First-principles data

At the v2-sregTM level, an ultrathin sheet of GaSbSe2Te (Pm, No. 6) (2-layer-thick film) (remark: doubtful) shows an E_vac − E_CBM of 5.44 eV.
According to DFT-r2SCAN, CdPb3SSe3(010) (Cm, No. 8) (6.3 Å thick) has an E_vac − E_CBM of 4.12 eV.
At the r2SCAN+rVV10 level, Ac4Cl5Co(100) (Immm, No. 71) (8.0 Å thick) shows an E_vac − E_CBM of 2.63 eV.
According to DFT-HSE06, the (11-20) surface of In3AlAs2Sb2 (P3m1) (8.8 Å film) has an E_vac − E_CBM of 3.60 eV.
At the DFT (LDA) level, ordered Cd0.2Hg0.8S0.4Se0.6(100) (Imm2, No. 44) (8.5 Å thick) shows an E_vac − E_CBM of 4.89 eV.
According to HISS, the (11-20) surface of Cd2ZnSe3 (P3m1) (4.2 Å film) has an E_vac − E_CBM of 3.39 eV.
At the DFT-HSE06 level, the (100) surface of Cs4TeHI (I4mm) (11.3 Å film) shows an E_vac − E_CBM of 1.01 eV.
According to DFT-r2SCAN, Ba2GeO2Te2(010) (P2_1/m, No. 11) (12.8 Å thick) has an E_vac − E_CBM of 3.33 eV.